First-principles data

Crystal	Space group	Method	Calculated band gap [eV]
monoclinic Sn₄S₅TeSe₂	Cm	HSE06	0.72